Q: What does ωB97M-V//ωB97X-D3(BJ) give for gas-phase bond cleavage in WH2F2⁻ yielding WH2F + F⁻ (remark: not checked against measurements; a ground state's spin is unsure)?
A: The E_diss at 0 K is 3.42 eV.

Task: estimate the ωB97M-V//ωB97X-D3(BJ) result for the reaction AuO⁺(g) → Au(g) + O⁺(g) (remark: not checked against measurements; includes a large, rough spin-orbit shift).
Answer: E_diss at 0 K 6.15 eV

Task: estimate the ωB97M-V//ωB97X-D3(BJ) result for the gas-phase dissociation AlH2(iBu)⁺ → AlH2 + iBu⁺ (rearranged) (remark: not checked against measurements).
Answer: E_diss at 0 K 1.11 eV

Q: What does ωB97M-V//ωB97X-D3(BJ) give for gas-phase bond cleavage in NbF3Cl2⁻ yielding NbF3Cl + Cl⁻ (remark: not checked against measurements)?
A: The E_diss at 0 K is 2.66 eV.

Q: What does ωB97M-V//ωB97X-D3(BJ) give for the gas-phase dissociation Ir(dmae)2⁻ → Ir(dmae) + dmae⁻ (dmae: 2-dimethylaminoethoxo) (remark: not checked against measurements; more diffuse functions might bind the anion more; the ion is at best metastable)?
A: The E_diss at 0 K is 3.95 eV.

Task: estimate the ωB97M-V//ωB97X-D3(BJ) result for the gas-phase dissociation Si(SiMe3)Cl2⁻ → SiCl2 + SiMe3⁻ (remark: not checked against measurements).
Answer: E_diss at 0 K 3.01 eV

Q: What does ωB97M-V//ωB97X-D3(BJ) give for the gas-phase dissociation Hf(NMe2)2(OMe)⁺ → Hf(NMe2)2⁺ + OCH3 (remark: not checked against measurements)?
A: The E_diss at 0 K is 5.26 eV.

Q: What does ωB97M-V//ωB97X-D3(BJ) give for the gas-phase dissociation HtBu-amd⁺ → (CH3)3CNHC(CH2)NC(CH3)3⁺ (rearranged) + H (parent molecule: N,N'-di-tert-butylacetamidine) (remark: not checked against measurements)?
A: The E_diss at 0 K is 2.47 eV.